DFT results

r2SCAN meta-GGA gives the complex formed by a selenium vacancy and a rhenium atom occupying a tungsten lattice site in 2H-tungsten diselenide (space group P6₃/mmc) (2H polytype, at the measured lattice, charge -1) (remark: such values missed their lab check, which had only other elements) a ΔEB(Se 3d) relative to the perfect crystal (initial state, mean of 2 atoms 4.1 Å from the defect centre) of -0.48 eV, a ΔEB(W 4f) relative to the perfect crystal (initial state, mean of 2 atoms 4.2 Å from the defect centre) of -0.31 eV and a ΔEB(Se 3d) relative to the perfect crystal (initial state, mean of 2 atoms 4.2 Å from the defect centre) of -0.41 eV.